Computed values

4H-SiC, As-P pair (As_Si–P_C), on the hexagonal site of C and the quasi-cubic site of Si, net spin 1 μB at charge +1 and 0 μB at charge 0 by DD-r²SCAN + one-dimensional multiphonon theory with HSE06 coupling (remark: one charge is never the lowest (negative U); the same atoms are lower as another defect; from an extrapolated curve; near or past the s-wave limit, so it only shows fast capture; such values missed their lab check badly, and real capture can be far faster) → direct multiphonon capture cross-section at 300 K (electron capture at charge +1) 1e-13 cm²
beta-Ga2O3 in C2/m, H-O pair (H_i–O_i), net spin 1 μB at charge 0 and 0 μB at charge -1, in a metastable form at charge -1 by HSE06 + one-dimensional multiphonon theory (remark: one charge is never the lowest (negative U); the host also self-traps holes; from an extrapolated curve; other routes probably dominate; such values missed their lab check badly, and real capture can be far faster) → direct multiphonon capture cross-section at 300 K (hole capture at charge -1) 8e-16 cm², direct multiphonon capture cross-section at 150 K (hole capture at charge -1) 8.4e-16 cm², direct multiphonon capture cross-section at 450 K (hole capture at charge -1) 1e-15 cm², direct multiphonon capture coefficient at 300 K (hole capture at charge -1) 4.8e-09 cm³/s, activation energy of the capture cross-section near 300 K (hole capture at charge -1) 0.01 eV
diamond cubic Si in Fd-3m, F-O pair (F_i–O_i), net spin 0 μB at charge +1 and 1 μB at charge 0 by r²SCAN + one-dimensional multiphonon theory with HSE06 coupling (remark: one charge is never the lowest (negative U); from an extrapolated curve; near or past the s-wave limit, so it only shows fast capture; such values missed their lab check badly, and real capture can be far faster) → direct multiphonon capture cross-section at 300 K (electron capture at charge +1) 4.5e-14 cm²
hexagonal La2O3 in P-3m1, Sb substitutional on La, net spin 0 μB at charge +2 and 1 μB at charge +1, in a metastable form at charge +1 by HSE06 + one-dimensional multiphonon theory (remark: one charge is never the lowest (negative U); one vibration describes it poorly; the host also self-traps holes; depends on where the coupling is taken; such values missed their lab check badly, and real capture can be far faster) → direct multiphonon capture cross-section at 300 K (hole capture at charge +1) 1.2e-19 cm², direct multiphonon capture cross-section at 150 K (hole capture at charge +1) 9.9e-21 cm², direct multiphonon capture cross-section at 450 K (hole capture at charge +1) 6.2e-19 cm², direct multiphonon capture coefficient at 300 K (hole capture at charge +1) 9.2e-13 cm³/s, activation energy of the capture cross-section near 300 K (hole capture at charge +1) 0.10 eV
rhombohedral LaAlO3, Fe substitutional on Al, net spin 3 μB at charge +2 and 2 μB at charge +1 by r²SCAN + one-dimensional multiphonon theory with HSE06 coupling (remark: the spin is unsure; such values missed their lab check badly, and real capture can be far faster) → direct multiphonon capture cross-section at 300 K (hole capture at charge +1) 5.5e-18 cm²
InGaZnO4 in P2/m, Si on Ga's site next to a vacancy of In, with its cations ordered, on the In site with 6 O neighbours at a mean 2.19 Å, net spin 2 μB at charge +2 and 1 μB at charge +1 by HSE06 + one-dimensional multiphonon theory (remark: the same atoms are lower as another defect; from an extrapolated curve; such values missed their lab check badly, and real capture can be far faster) → direct multiphonon capture cross-section at 300 K (hole capture at charge +1) 1.3e-19 cm², direct multiphonon capture cross-section at 150 K (hole capture at charge +1) 5.2e-21 cm², direct multiphonon capture cross-section at 450 K (hole capture at charge +1) 5.9e-19 cm², direct multiphonon capture coefficient at 300 K (hole capture at charge +1) 1e-12 cm³/s, activation energy of the capture cross-section near 300 K (hole capture at charge +1) 0.11 eV
β-Si3N4 in P63/m, C-Ti pair (C_Si–Ti_Si), net spin 0 μB at charge -2 and 1 μB at charge -3, in a metastable form at charge -2 by HISS + one-dimensional multiphonon theory with HSE06 coupling (remark: it has rearranged away from the named sites; the repulsion is overstated; such values missed their lab check badly, and real capture can be far faster) → direct multiphonon capture cross-section at 300 K (electron capture at charge -2) 2e-24 cm²
rutile TiO2 in P42/mnm, Hg on Ti's site, net spin 1 μB at charge -1 and 0 μB at charge -2 by HISS + one-dimensional multiphonon theory with HSE06 coupling (remark: one charge is never the lowest (negative U); depends on the cell's size; such values missed their lab check badly, and real capture can be far faster) → direct multiphonon capture cross-section at 300 K (electron capture at charge -1) 9.4e-24 cm²
sphalerite ZnSe, P substitutional on Se, net spin 1 μB at charge 0 and 0 μB at charge -1 by DD-r²SCAN + one-dimensional multiphonon theory with HSE06 coupling (remark: from an extrapolated curve; near or past the s-wave limit, so it only shows fast capture; such values missed their lab check badly, and real capture can be far faster) → direct multiphonon capture cross-section at 300 K (hole capture at charge -1) 6.6e-14 cm²
wurtzite ZnO in P63mc, In on Zn's site next to a vacancy of Zn, net spin 1 μB at charge 0 and 0 μB at charge -1 by DD-r²SCAN + one-dimensional multiphonon theory with HSE06 coupling (remark: the carrier changes its orbital on the way; such values missed their lab check badly, and real capture can be far faster) → direct multiphonon capture cross-section at 300 K (electron capture at charge 0) 1.8e-19 cm²
wurtzite GaN in P63mc, Mg on Ga's site next to Zn on Ga's site, net spin 1 μB at charge -1 and 0 μB at charge -2 by DD-r²SCAN + one-dimensional multiphonon theory with HSE06 coupling (remark: the pair isn't bound at some charges; from an extrapolated curve; other routes probably dominate; such values missed their lab check badly, and real capture can be far faster) → direct multiphonon capture cross-section at 300 K (hole capture at charge -2) 2.7e-16 cm²
cubic Y2O3, Cu substitutional on Y, on the Y site with 6 O neighbours at a mean 2.28 Å, net spin 1 μB at charge -1 and 0 μB at charge -2 by r²SCAN + one-dimensional multiphonon theory with HSE06 coupling (remark: it has rearranged away from the named sites; the host also self-traps holes; from an extrapolated curve; other routes probably dominate; depends on where the coupling is taken; such values missed their lab check badly, and real capture can be far faster) → direct multiphonon capture cross-section at 300 K (hole capture at charge -2) 9.7e-17 cm²
baddeleyite (ZrO2), N substitutional on O, on the O site with 3 Zr neighbours at a mean 2.09 Å, net spin 1 μB at charge 0 and 0 μB at charge -1, in a metastable form at charge -1 by r²SCAN + one-dimensional multiphonon theory with HSE06 coupling (remark: one charge is never the lowest (negative U); the host also self-traps holes; from an extrapolated curve; other routes probably dominate; near or past the s-wave limit, so it only shows fast capture; such values missed their lab check badly, and real capture can be far faster) → direct multiphonon capture cross-section at 300 K (hole capture at charge -1) 1.8e-13 cm²
cubic CdTe, Mo substitutional on Cd, net spin 3 μB at charge +1 and 4 μB at charge 0 by DD-r²SCAN + one-dimensional multiphonon theory with HSE06 coupling (remark: from an extrapolated curve; such values missed their lab check badly, and real capture can be far faster) → direct multiphonon capture cross-section at 300 K (hole capture at charge 0) 3.3e-20 cm²
rutile SnO2, N substitutional on O, net spin 2 μB at charge +1 and 1 μB at charge 0 by HSE06 + one-dimensional multiphonon theory (remark: one charge is never the lowest (negative U); other routes probably dominate; such values missed their lab check badly, and real capture can be far faster) → direct multiphonon capture cross-section at 300 K (hole capture at charge 0) 2.4e-19 cm², direct multiphonon capture cross-section at 150 K (hole capture at charge 0) 5.6e-20 cm², direct multiphonon capture cross-section at 450 K (hole capture at charge 0) 5e-19 cm², direct multiphonon capture coefficient at 300 K (hole capture at charge 0) 2.3e-12 cm³/s, activation energy of the capture cross-section near 300 K (hole capture at charge 0) 0.05 eV
wurtzite AlN in P63mc, As substitutional on Al, net spin 0 μB at charge +2 and 1 μB at charge +1 by r²SCAN + one-dimensional multiphonon theory with HSE06 coupling (remark: one charge is never the lowest (negative U); from an extrapolated curve; near or past the s-wave limit, so it only shows fast capture; such values missed their lab check badly, and real capture can be far faster) → direct multiphonon capture cross-section at 300 K (electron capture at charge +2) 2e-13 cm²
α-Al2O3 in R-3c, Bi on Al's site, net spin 0 μB at charge 0 and 1 μB at charge -1 by HISS + one-dimensional multiphonon theory with HSE06 coupling (remark: depends on where the coupling is taken; such values missed their lab check badly, and real capture can be far faster) → direct multiphonon capture cross-section at 300 K (electron capture at charge 0) 1.5e-17 cm²
ordered Hf0.5Zr0.5O2 in Pc, La-vacancy pair (La_Zr–V_O), on the O site with 1 Hf + 2 Zr neighbours at a mean 2.11 Å, net spin 0 μB at charge +1 and 1 μB at charge 0 by DD-r²SCAN + one-dimensional multiphonon theory with HSE06 coupling (remark: such values missed their lab check badly, and real capture can be far faster) → direct multiphonon capture cross-section at 300 K (electron capture at charge +1) 7.9e-16 cm²
zinc-blende GaAs in F-43m, Ir substitutional on Ga, net spin 2 μB at charge 0 and 3 μB at charge -1 by HSE06 + one-dimensional multiphonon theory (remark: the spin is unsure; from an extrapolated curve; other routes probably dominate; such values missed their lab check badly, and real capture can be far faster) → direct multiphonon capture cross-section at 300 K (hole capture at charge -1) 1.3e-24 cm², direct multiphonon capture cross-section at 450 K (hole capture at charge -1) 4.4e-22 cm², direct multiphonon capture coefficient at 300 K (hole capture at charge -1) 2e-17 cm³/s
alpha-quartz GeO2, Y substitutional on Ge, net spin 1 μB at charge 0 and 0 μB at charge -1 by HISS + one-dimensional multiphonon theory with HSE06 coupling (remark: the same atoms are lower as another defect; one vibration describes it poorly; from an extrapolated curve; other routes probably dominate; such values missed their lab check badly, and real capture can be far faster) → direct multiphonon capture cross-section at 300 K (hole capture at charge -1) 4.4e-16 cm²
alpha-quartz SiO2 in P3221, Hf-F pair (Hf_Si–F_i), net spin 1 μB at charge 0 and 0 μB at charge -1, in a metastable form at charge 0 by DD-r²SCAN + one-dimensional multiphonon theory with HSE06 coupling (remark: from an extrapolated curve; such values missed their lab check badly, and real capture can be far faster) → direct multiphonon capture cross-section at 300 K (hole capture at charge -1) 3e-16 cm²
zircon (ZrSiO4), N substitutional on O, net spin 2 μB at charge +3 and 1 μB at charge +2, in a metastable form at charge +2 by HSE06 + one-dimensional multiphonon theory (remark: one charge is never the lowest (negative U); the same atoms are lower as another defect; the repulsion is overstated; such values missed their lab check badly, and real capture can be far faster) → direct multiphonon capture cross-section at 300 K (hole capture at charge +2) 5.8e-21 cm², direct multiphonon capture cross-section at 150 K (hole capture at charge +2) 7.4e-23 cm², direct multiphonon capture cross-section at 450 K (hole capture at charge +2) 4.2e-20 cm², direct multiphonon capture coefficient at 300 K (hole capture at charge +2) 3.5e-14 cm³/s, activation energy of the capture cross-section near 300 K (hole capture at charge +2) 0.14 eV
CaF2 in Fm-3m, La substitutional on Ca, net spin 1 μB at charge 0 and 0 μB at charge -1, in a metastable form at charge -1 by r²SCAN + one-dimensional multiphonon theory with HSE06 coupling (remark: one charge would lose its carrier to a band; such values missed their lab check badly, and real capture can be far faster) → direct multiphonon capture cross-section at 300 K (electron capture at charge 0) 4e-21 cm²
bixbyite In2O3 in Ia-3, Se substitutional on O, net spin 1 μB at charge +1 and 0 μB at charge 0 by DD-r²SCAN + one-dimensional multiphonon theory with HSE06 coupling (remark: one charge is never the lowest (negative U); other routes probably dominate; such values missed their lab check badly, and real capture can be far faster) → direct multiphonon capture cross-section at 300 K (electron capture at charge +1) 2.6e-15 cm²
sinoite (Si2N2O), P substitutional on Si, net spin 1 μB at charge 0 and 0 μB at charge -1 by DD-r²SCAN + one-dimensional multiphonon theory with HSE06 coupling (remark: one charge is never the lowest (negative U); it has rearranged away from the named sites; one vibration describes it poorly; from an extrapolated curve; other routes probably dominate; such values missed their lab check badly, and real capture can be far faster) → direct multiphonon capture cross-section at 300 K (hole capture at charge -1) 7.3e-24 cm²